DFT-PBEsol gives the La-Zn-Ga compound La3Zn2Ga (No. 123) (-1.5% equibiaxial strain in (100)) a mean density of states in a window of roughly ±0.2 eV centred on EF of 1.031 states/eV per atom, a total energy per atom referenced to zero strain of 1.933 meV/atom and a mean in-plane stress (negative in compression) of -0.889 GPa.

BLYP predicts that the Mo-Cu-Al compound MoCuAl (No. 69) (at the lattice parameters of RuCuAl) has a mean density of states in a window of roughly ±0.2 eV centred on EF of 0.578 states/eV per atom.

WC gives B2 AuMg (No. 221) (+1.5% equibiaxial strain in (001)) a mean density of states in a window of roughly ±0.2 eV centred on EF of 0.281 states/eV per atom, an avg. Fermi velocity vF of 13.65 10⁵ m/s, a total energy per atom referenced to zero strain of 1.524 meV/atom and a mean in-plane stress (negative in compression) of 1.329 GPa.

BEEF-vdW predicts that indium bismuth oxide (InBiO2) (No. 194) (-3.6% equibiaxial strain in (11-20)) has a mean density of states in a window of roughly ±0.2 eV centred on EF of 0.153 states/eV per atom and a mean in-plane stress (negative in compression) of -7.907 GPa.

r2SCAN+SOC gives the Ag-Sn compound Ag7Sn (No. 225) (+0.5% equibiaxial strain in (111)) a mean density of states in a window of roughly ±0.2 eV centred on EF of 0.243 states/eV per atom, a total energy per atom referenced to zero strain of 0.496 meV/atom and a mean in-plane stress (negative in compression) of 0.866 GPa.

DFT-PBEsol gives tungsten silicide (W3Si4) (No. 139) (shear strain of +2.25% between the [110] and [001] directions) a mean density of states in a window of roughly ±0.2 eV centred on EF of 0.167 states/eV per atom, a total energy per atom referenced to zero strain of 4.808 meV/atom and a τ_shear of 5.016 GPa.

SCAN gives the W-Ta-Al compound W2TaAl (No. 131) (remark: doubtful) a mean density of states in a window of roughly ±0.2 eV centred on EF of 0.418 states/eV per atom.

DFT (r2SCAN) predicts that Au2SnSTe2 (No. 156) has a mean density of states in a window of roughly ±0.2 eV centred on EF of 0.528 states/eV per atom.

DFT (LDA) gives NbCr3 (Immm) (on the lattice of VCr3) a mean density of states in a window of roughly ±0.2 eV centred on EF of 0.594 states/eV per atom and an avg. Fermi velocity vF of 5.529 10⁵ m/s.

vdW-DF2 predicts that SnGe3Pb6 (I-4m2) has a mean density of states in a window of roughly ±0.2 eV centred on EF of 0.289 states/eV per atom.

DFT-PBEsol gives the Ba-Ni-Cu compound BaNi2Cu3 (No. 191) a mean density of states in a window of roughly ±0.2 eV centred on EF of 0.475 states/eV per atom, a Hill shear modulus of 43.33 GPa, a Hill Young's modulus EH of 114.0 GPa, an elastic stiffness coefficient c11 of 135.8 GPa, an elastic stiffness coefficient c12 of 72.39 GPa and an elastic stiffness coefficient c13 of 83.37 GPa.

DFT (LDA) gives Ti2MnIr2CuGa2 (No. 115) a mean density of states in a window of roughly ±0.2 eV centred on EF of 0.324 states/eV per atom.